DFT results

CaPt2B2C [I4/mmm], neutral antisite platinum on the boron sublattice, 30-atom cell by DFT-r2SCAN → density of states within about 0.4 eV of the Fermi level 0.241 states/eV per atom
chalcopyrite CuInSe2, antimony on the indium site, 25% Sb by DFT-HSE06 → computed widest gap near the Fermi level 0.469 eV, computed gap between filled and empty levels 0.469 eV [experiment: undoped CuInSe2 (I-42d): band gap = 1.01 eV]
intermetallic La3NiAl5 [P-62m] by DFT-HSE06 → density of states within about 0.4 eV of the Fermi level 0.442 states/eV per atom, shear modulus (Hill average) 43.01 GPa, Young's modulus (Hill average) 106.6 GPa, elastic constant C11 109.1 GPa, elastic constant C12 41.76 GPa, elastic constant C13 50.84 GPa
ZrMoWO8 (zirconium molybdenum tungsten oxide) [P3m1] by r2SCAN+D3(BJ) (remark: doubtful: it relaxed to a cell whose proportions differ from the given one's by over 8%) → formation energy -2.61 eV per atom
CaPtH4 (calcium platinum hydride) [Immm] by DFT-HSE06 → volume 10.9 Å³ per atom
Sc3GaO (scandium gallium oxide) [P6_3/mmc], (10-10)-oriented surface, 10.5 Å film by DFT-PBEsol → density of states within about 0.2 eV of the Fermi level 1.042 states/eV per atom
tetrataenite (NiFe), niobium on the nickel site, 1 in 16 by BEEF-vdW → density of states within about 0.4 eV of the Fermi level 0.823 states/eV per atom, spin polarisation near the Fermi level -47.09 %, largest spin moment on one atom 2.633 μB
Cs2ZrCl4Br2 [C2/m], (100)-oriented surface, 12.8 Å film by HSEsol (remark: doubtful: it includes the strain energy of another functional's geometry) → surface energy 0.09 J/m²
BaH4O2Br2 [C2/c], (001)-oriented surface, 15.2 Å film by DFT (LDA) → ionization potential 6.67 eV
VB2F8 [C2/m], neutral interstitial fluorine, 33-atom cell, from the pure elements by HSE06+D3(BJ) (remark: doubtful: it includes the strain energy of another functional's geometry) → formation energy -2.09 eV
SrMgAu2Ge2 [P-3m1], (11-20) surface, 6.6 Å film by r2SCAN+SOC → work function 3.56 eV
In2GaP2Sb [I-4m2], lead on the indium site, 1 in 10 by DFT-PBEsol → substitution energy 1.23 eV
ZrNbNO3 [P2_1], (100)-oriented surface, 5.0 Å film by DFT-HSE06 → computed band gap 3.59 eV
GeSi8C [R3m], lead on the silicon site (site 1 of 8), 1 in 32 by TPSS (remark: doubtful: it includes the strain energy of another functional's geometry) → substitution energy 2.22 eV
intermetallic Au12AgZn3 [P4/mmm] by OFR2 → density of states within about 0.4 eV of the Fermi level 0.294 states/eV per atom
RuCuAl3 [I4mm], (110) surface, 4.4 Å film by DFT (LDA) → work function 4.62 eV